First-principles data

With BEEF-vdW, we obtain for Si2Se (P21/m) a GH of 18.28 GPa, a Young's modulus (Voigt–Reuss–Hill average) of 44.55 GPa and a polycrystalline Poisson's ratio ν (Hill average) of 0.219.
Calculations on a neutral vacant Ir site (Va_Ir) in rhombohedral BaIr (No. 166) (cell size N_atoms = 28) with PBEsol (remark: doubtful) yield an electronic density of states near the Fermi level (within about 0.4 eV) of 1.124 states/eV per atom and a net spin magnetisation per cell of 0.002 μ_B.
Calculations on Ge on the Si site (Ge_Si) in tetragonal CaFe₂Si₂ (No. 139) (1/10 substitution) with r2SCAN yield an electronic density of states near the Fermi level (within about 0.4 eV) of 0.525 states/eV per atom, a spin polarization near the Fermi level of 9.52 %, a net spin magnetisation per cell of 20.34 μ_B and a largest atomic spin magnetic moment of 2.335 μ_B.
With LDA, we obtain for Au on the Zn site (Au_Zn) in tetragonal Sc₄ZrZn (No. 123) (1/4 substitution) (remark: doubtful: it includes the strain energy of another functional's geometry) a substitution energy E_sub of -0.84 eV.